First-principles data

rhombohedral La2AsTe (space group No. 166) by PET-OMAD-S (machine-learned potential) -> compression modulus 64 GPa
TaFePd14 (space group P4/mmm), neutral Pd vacancy (site 5 of 5), 32-atom cell by PBEsol -> DOS within ~0.4 eV of E_F 0.995 states/eV per atom, spin polarization around the Fermi energy -10.64 %, total magnetization of the cell 8.423 μ_B, highest spin magnetic moment among all atomic sites 3.332 μ_B
Y3NiIn5, slab cut parallel to the (10-10) plane, about 13 Å thick (on the ordered crystal's own axes), with Tl for the outermost In by HSE06 -> calculated E_g 0.00 eV
Zr5TiZn6 (space group Cmmm), neutral Zn vacancy (next to 1 Ti, 6 Zn and 7 Zr), 36-atom cell, from the pure elements by r²SCAN -> defect formation enthalpy ΔH_f 1.92 eV
SnGeSi6 (space group P3m1), neutral Ge-on-Sn antisite, 32-atom cell, from the pure elements by r²SCAN -> defect formation enthalpy ΔH_f -0.55 eV
hexagonal YPd3Al2 (space group No. 194), neutral Pd vacancy (4-fold site), 36-atom cell, from the pure elements by HSE06 (remark: doubtful: it includes the strain energy of another functional's geometry) -> defect formation enthalpy ΔH_f 2.42 eV
triclinic LiBaBiI3Cl3 (space group No. 1) by HSE06 (remark: doubtful: it includes the strain energy of another functional's geometry) -> alloy formation enthalpy from the P312 parent compounds LiBaBiCl6 and LiBaBiI6 0.918 meV atom⁻¹
trigonal TaNb6MoC4 (space group No. 156), neutral Mo vacancy, 48-atom cell, from the pure elements by HSE06 (remark: doubtful: it includes the strain energy of another functional's geometry) -> defect formation enthalpy ΔH_f 4.54 eV
monoclinic ordered AlP0.5As0.5 (space group No. 5), neutral As-on-Al antisite (next to 1 As and 3 P), 36-atom cell, from the pure elements by LDA (remark: doubtful: it includes the strain energy of another functional's geometry) -> defect formation enthalpy ΔH_f 2.50 eV
orthorhombic LuSn2(0 0 1) slab (space group No. 63), 10.6 Å film by r2SCAN+SOC -> surface energy σ 0.98 J/m^2
tetragonal ordered AlP0.4Sb0.6(1 0 0) slab (space group No. 119), 8.3 Å film by PBEsol -> valence band maximum below the vacuum level 4.88 eV
tetragonal FeCo5Ni2 (space group No. 139) by PBEsol -> DOS within ~0.2 eV of E_F 1.118 states/eV per atom, spin polarization around the Fermi energy -67.36 %, G_H 108.0 GPa, Young's modulus (Voigt–Reuss–Hill average) 280.4 GPa, stiffness matrix element C11 313.6 GPa, stiffness matrix element C12 203.1 GPa
monoclinic Cd2Zn4S3Se3 (space group No. 6), Sb atom occupying a Se lattice site (site 2 of 3), 1 in 6 by LDA (remark: doubtful) -> total magnetization of the cell 0.000 μ_B, highest spin magnetic moment among all atomic sites 0.000 μ_B
tetragonal YGa5Al (space group No. 123), neutral Ga-on-Y antisite, 28-atom cell by r2SCAN+SOC -> DOS within ~0.4 eV of E_F 0.365 states/eV per atom
WGe2 (space group Fmmm) by r²SCAN -> V/N 15.1 Å³ per atom
trigonal Zr6IrTe2 (space group No. 157), neutral Zr vacancy (14-fold site), 27-atom cell by OFR2 -> DOS within ~0.4 eV of E_F 0.763 states/eV per atom